Calculated properties

the second transition state in the aqueous cleavage of the Si-O bond of SiH2(OH)-OSiH3 (a cluster model of hydrogen silsesquioxane) by HF with H3O⁺, 3 further explicit waters, etchant at 1 mol/L, its parts already together, associative path; at this point: H transfer by B3LYP-D4/C-PCM => Si–O(leaving group) distance 1.809 Å, absolute value of the imaginary frequency 393 cm⁻¹
HI adsorbed on the Al-terminated (001) face of θ-CuAl$_{2}$ after oxygen preadsorption to 13.7 atoms per nm², 1.46 nm² of surface per periodic cell by rev-vdW-DF2 (remark: the surface itself rearranges; the layer rearranges into a lower form than its reference; an adsorbed state may be short-lived; the layer has a lower arrangement that the search missed; may include a further rebuilding of the surface) => net QTAIM charge on the adsorbate 0.03 e, ΔΦ (after minus before adsorption) -0.23 eV, highest harmonic vibrational frequency of the adsorbate 2079 cm⁻¹
Cl/Si$_{0.5}$Ge$_{0.5}$(100)-(2×1) (two Cl per dimer, one on each atom), reaction Cl* + Si2H6 → H* + SiH2(SiH3)Cl, surface cell area 1.22 nm², p = 10 Pa by transition-state theory on HSE06-D3(BJ)//r²SCAN+rVV10 (remark: r2SCAN+rVV10 missed its lab check on sticking probabilities; a lower path may exist; a lower, reacted state exists; one random arrangement of the alloy) => Arrhenius activation energy of the reaction from the adsorbed state at 250 °C 1.36 eV, log10 of the rate constant from the adsorbed state in s⁻¹ at 250 °C -2.0, log10 of the reverse rate constant in s⁻¹ at 250 °C -0.3, log10 of the reaction probability per impingement at T = 250 °C -14.8
gaseous Zn(OH)(acac), name: (acetylacetonato)(hydroxo)zinc by r²SCAN-D4//ωB97X-D3(BJ) (remark: not checked against measurements) => vertical IP 8.60 eV, adiabatic ionisation energy 8.45 eV, adiabatic electron affinity 0.47 eV, negative-ion vertical detachment energy 0.70 eV
the gas-phase ion-pair formation e⁻ + WO2I → WOI⁺ + O⁻ + e⁻ by r²SCAN-D4//ωB97X-D3(BJ) (remark: not checked against measurements) => thermochemical onset at 0 K 13.96 eV
amorphous indium-gallium oxide (1:5 In:Ga), O atom (bonded to 2 In and 2 Ga at 1.95 to 2.27 Å), defect-free, melt-quenched sample 1 by HSE06 on r²SCAN geometries (remark: such values missed their lab check; a learned potential made the glass) => electric quadrupole coupling constant C_Q of the O-17 nucleus 3.42 MHz
gaseous TeCl(OMe), name: chloro(methoxo)tellurium by PBE0-D3(BJ)//ωB97X-D3(BJ) (remark: not checked against measurements) => vertical IP 8.47 eV, adiabatic ionisation energy 8.25 eV, EA_vert 0.51 eV, adiabatic electron affinity 1.99 eV, negative-ion vertical detachment energy 3.18 eV
clean Si(111)-(2×2) adatom reconstruction, reaction SiH3CH3(g) → SiH2CH3* + H* (dissociative adsorption; SiH2CH3 goes to the Si rest atom and H to the Si adatom) at an adatom and the nearest rest atom (bare Si and bare Si), cell cross-section 1.54 nm² parallel to the surface by r²SCAN+rVV10 => R(Si-Si) in the transition-state geometry, new bond 2.68 Å, transition-state interatomic distance of the H–Si bond made in the reaction 1.89 Å, TS bond length of the Si–H bond that is cleaved 1.67 Å, lower bound on the imaginary frequency of the transition state 264 cm⁻¹
gas-phase reaction CH3CH(CH3)CH3 → CH3CHCH3 + CH3 by CCSD(T)//PBE0-D3(BJ) => Δ$_{r}$H(298 K) 366.7 kJ mol⁻¹
Cl substituting for O in amorphous HfO$_{2}$ sandwiched between Ru(0001) electrodes, interface #1, 1.9 Å from the electrode's outermost atomic layer, first shell of 3 Hf and 1 Ru, 10.5×10¹³/cm² by HSE06 (remark: one site in one model; includes another atom's leaving its site; run without spin) => number of electrons the electrode gains from the defect, from Bader analysis 0.45, net Bader charge of the Cl atom -0.63 e
cubic CaF$_{2}$ [Fm$\bar{3}$m, #225], vacancy on the fluorine sublattice (V$_\text{F}$), lowest-energy configuration for each charge state by DD-r²SCAN (remark: not checked against measurements) => triply degenerate eigenvalue of the elastic dipole tensor (q = -1, E$_{F}$ = E$_{v}$, > 0 for dilatation of the crystal) 5.4 eV
wurtzite GaN, gallium interstitial (Ga$_\text{i}$), overall spin moment 0 μB when the defect charge is +3, 1 μB when it is +2 by r²SCAN (remark: such energies were too low in their lab check) => optical ionization energy (vertical) for electron detrapping from charge +2 1.73 eV, vertical optical emission energy, defect to valence band, charge +2 before capture 0.63 eV
α-PbO$_{2}$-like TiO$_{2}$ with Ce occupying 3 of the Ti sites in 8 formula units, one special quasirandom structure, stress-free, space group P1 by HSE06 on r²SCAN+rVV10 geometries (remark: not checked against measurements; the α-PbO2-type cell is partly reconstructed; the α-PbO2-type cell's phonons weren't tested) => theoretical band gap 3.48 eV
gaseous HfMe(NMe2), name: (dimethylamido)(methyl)hafnium by r²SCAN-D4//ωB97X-D3(BJ) (remark: not checked against measurements; the spin-orbit correction may lower a closed shell slightly too much) => vertical IP 6.17 eV, adiabatic ionisation energy 5.90 eV
second intermediate in the aqueous cleavage of the Ge-Si bond of GeHF2-SiH3 (a cluster model of SiGe) by F⁻, 3 further explicit waters, etchant at 1 mol/L, associative path; at this point: adduct by ωB97M-V/SMD//B3LYP-D4 => Ge-Si Wiberg bond order (bond to the leaving group) 0.90, q$_{IAO}$(central Ge) 1.15 e, IAO atomic charge on the departing Si atom 0.36 e, new-bond Ge–O Wiberg index 0.24
BCl$_{3}$ adsorbate on a bare α-Al$_{2}$O$_{3}$(0001) slab, molecularly adsorbed at 0.73 per nm² by HSE06-D3//r²SCAN+rVV10 (remark: not checked against measurements; at best metastable, as a reacted form is lower in r2SCAN+rVV10; a bond of the surface opens) => adsorption energy (negative if bound) -2.13 eV
an extra O atom in amorphous WSi2, in one cell, at the most stable site, with nearby atoms Si 1.68, Si 1.71, W 2.28 Å away, without zero-point energy by r²SCAN (remark: not checked against measurements; the glass itself settled at a site, which makes this unsure; a learned potential made the glass) => ΔE$_{sol}$ per atom from triplet O$_{2}$(g) at the lowest-energy site -2.78 eV
wurtzite-type Al$_{0.67}$Sc$_{0.33}$N with lanthanum substituted on 2.08% of the cation sites, zero pressure, one Al$_{31}$Sc$_{16}$LaN$_{48}$ SQS by PBEsol (remark: the same calculation in r2SCAN+rVV10 missed its lab check) => basal-plane high-frequency permittivity ε$_{∞}$,11, 3 ∥ c 5.57, ε∞ (E ∥ c) 5.82
rutile TiO2 with 1 Sn for Ti in 8 formula units, (110) film clamped to the lattice of RuO2, space group C2/m, the ideal rutile cell's axes a ≤ b, single domain at 0 K and fixed strain by r²SCAN+rVV10 with PBEsol's Born charges and ε∞ (remark: this method missed its lab check; functionals disagree on whether it's polar; undoped rutile TiO2 comes out much too soft) => secant permittivity along the film normal between ±1 MV/cm 330, induced OOP polarization at a bias field of 1 MV/cm 29.14 μC/cm2, volumetric energy storage density (ESD) at 1 MV/cm applied across the film thickness 9.64 J/cm³
reaction CHCCHCCH* → CHCCH* + CHC* on Si-terminated PtSi(011) (axes b < a < c) by rev-vdW-DF2 (remark: this method missed its lab check; a much lower path may exist) => energy barrier for the surface reaction from the adsorbed initial state 2.22 eV
Mo substituting for Si at the coincidence interface of tetragonal MoSi2(110) with Si-terminated 3C-SiC(111), antisite areal density 1/0.71 nm⁻², 4:9 coincidence-site supercell, twisted by 0.1°, with -2% and -2.3% strain on SiC by r²SCAN (remark: not checked against measurements; an idealized interface, with no sites tried inside the SiC) => energy change on moving the solute from a substitutional site in bulk MoSi$_{2}$ to the most stable segregation site -3.50 eV
gas-phase reaction CH2CHOH → CH2CO + H2 by RPBE//PBE0-D3(BJ) (remark: not checked against measurements) => Δ$_{r}$H(298 K) 45.0 kJ mol⁻¹
SiH$_{3}$⁻ + In DEA channel of gaseous In(SiH$_{3}$) by ωB97M-V//ωB97X-D3(BJ) (remark: not checked against measurements) => thermochemical onset at 0 K 0.62 eV
cleavage of adsorbed SiH$_{2}$I into adsorbed SiH$_{2}$ and one I adatom on the Si-terminated (021) face of TiSi$_{2}$ in the C49 structure (lattice constants ordered a < c < b) by optB88-vdW//rev-vdW-DF2 (remark: not checked against measurements) => reaction energy relative to isolated adsorbed species, without coadsorbate interactions -0.41 eV